Simulation summary

PW91 predicts that Ba2SrSnHf4O12 (I4/mmm, no. 139) (remark: doubtful: it includes the strain energy of another functional's geometry) has an enthalpy of mixing ΔH_mix from the P4/mmm end members BaSrHf2O6 and BaSnHf2O6 of -0.770 meV/atom.